DFT results

compound	case	method	remark	result
gas-phase ligand exchange Ti(CH3)2Cp2 + AlCl3 → Ti(CH3)Cp2Cl + Al(CH3)Cl2	-	r2SCAN-D4//ωB97X-D3(BJ)	not checked against measurements	H(products) − H(reactants) at 298 K -51.3 kJ/mol
α-cristobalite SiO2(101) with 4.9 single silanols per nm²	band of the Mo-O stretch of O bonded to Mo (the lower in wavenumber of 2 such; one mode per cell) at the reacting site after the step O-SiMe3* + MoO2Cl2 → O-MoO2Cl* + SiMe3Cl (earlier: SiMe3(NMe2) binds at O-H and loses NMe2 as HNMe2), 1.6 nm² cell	DFT (PBEsol)	not checked against measurements; the product may have lower forms; rough, from few k-points	I_IR per cell (in-plane, x + y) 230 km/mol
amorphous HfO2 with 6.7 OH per nm²	band of the bend of OH bonded to two Hf (mixed with the symmetric Hf-O stretch of OH bonded to two Hf; the 6th highest in wavenumber of 6 such; 2 modes per cell), 1.2 nm² cell	DFT (PBEsol)	not checked against measurements; one small patch, and a learned potential made the glass; less sure, as it couples to atoms that were held; rough, from few k-points	I_IR per cell (in-plane, x + y) 68 km/mol
a-Ga-Zn-O (cation ratio Ga:Zn = 5:1)	Ga atom (with a share of the trapped electrons; neighbours O at 1.87, 1.91 and 1.97 Å; nearest metal Ga at 2.40 Å; 1.56 Å from the defect) at an O vacancy holding one H (charge -1; as H on metal; the missing O was bonded to 3 Ga; nearest metals Ga at 1.6 Å, Ga at 1.7 Å, Ga at 2.1 Å, Ga at 3.2 Å and Ga at 3.6 Å)	LAK on r2SCAN geometries	such values missed their lab check; a learned potential made the glass; metals trap two of the electrons	⁷¹Ga quadrupole coupling constant (C_Q) -33.0 MHz; asymmetry parameter η of the electric field gradient tensor 0.70
gas-phase abstraction Ir(Me-amd)(CO)2 + CH3 → Ir(CH3NC(CH3)NCH2)(CO)2 + CH4	Me-amd: N,N'-dimethylacetamidinate	ωB97X-D3(BJ)	-	reaction entropy ΔS_r (298 K, 1 bar) -23.4 J/(mol K); ΔZPVE from reactants to products 7.9 kJ/mol
freestanding (101)-oriented Hf0.5Zr0.5O2 thin film 8 cation layers thick, cut from the ferroelectric orthorhombic Pca2_1 phase	polar axis along c, alternating Hf/Zr layers, 1 extra O per 37 Å² on each face, bound as peroxide	r2SCAN on r2SCAN+rVV10 geometries	not checked against measurements; it may have no barrier to the lower form; only metastable	electron potential energy in vacuum outside the positive polar surface minus that outside the negative one -2.22 eV
the reactant complex of the gas-phase ligand exchange Ga(C2H5)(CH3)2 + Zn(C2H5)2 → Ga(C2H5)2(CH3) + Zn(C2H5)(CH3)	singlet	PBE0-D3(BJ)//ωB97X-D3(BJ)	not checked against measurements	enthalpy at 298 K with respect to the infinitely separated reactants -29.4 kJ/mol
clean, dimerized Si0.5Ge0.5(100) with p(2x2) dimer buckling	surface Ge atom (bonded to 3 Si, and to Al of the adsorbate; 0.4 Å below the adsorbate-free surface's top heavy atom) beside intact adsorbed AlCl3, adsorbed at a surface density of 0.82 × 10¹⁴ per cm²	r2SCAN+rVV10	one random arrangement of the alloy	shortest Ge–Si bond length 2.41 angstrom; longest Ge–Si bond length 2.43 angstrom; substrate–adsorbate bond distance d(Ge–Al) 2.47 angstrom